Simulation summary

Ba on Hf's site next to interstitial H in monoclinic HfO2 [P21/c] (in its lowest form at each charge) was studied in HSE06 (remark: it may have changed its form; not checked against measurements), where its ΔE_form (-2% biaxial strain, (001) plane, q = -1, E_F at VBM) equals 839 meV.

An Ir-on-Ga substitution in wurtzite GaN [No. 186] (lowest-energy configuration for each charge state) was studied in HSE06 (remark: a doubtful electronic state; it may have changed its form; not checked against measurements), where its ΔE_form (-2% biaxial strain, (001) plane, q = +1, E_F at VBM) equals 232 meV.

A Zn-on-Sn substitution paired with an O-site vacancy in rutile SnO₂ (lowest-energy configuration for each charge state) was studied in HSE06 (remark: the supercell may bias an open shell's anisotropy; a charge isn't stable at this strain; not checked against measurements), where its ΔE_form (-2% biaxial strain, (001) plane, q = +1, E_F at VBM) equals 20 meV.

Within HSE06, an Y-on-La substitution paired with an O interstitial in A-type La₂O₃ (lowest-energy configuration for each charge state) (remark: it may have changed its form; not checked against measurements) is found to have a ΔE_form (-2% biaxial strain, (001) plane, q = +2, E_F at VBM) of 308 meV.